First-principles data

Co2OsAl3 (P-3m1), (11-20) face by r²SCAN => surface energy σ 2.45 J/m2
VCr2 (I4/mmm), (213) surface by r²SCAN => surface energy σ 2.85 J/m2
B20 RhSi (P213), (100) face by r²SCAN => surface energy σ 1.51 J/m2
K2Pt8Zn (R-3m), (0001) face, another cut by r²SCAN => surface energy σ 0.95 J/m2
CuAlSi2As4 (I-4), (110) face by r²SCAN (remark: may be polar) => surface energy σ 0.83 J/m2
GaGe2Si15Te2 (Cmc21), (021) face by r²SCAN+D4 (remark: perhaps lowered by a distortion) => surface energy σ 1.45 J/m2
LaPtCd2 (Cmcm), (131) surface by r²SCAN+rVV10 => surface energy σ 1.23 J/m2
Y4Hf5N10 (Cm), (20-3) surface by r²SCAN => surface energy σ 1.41 J/m2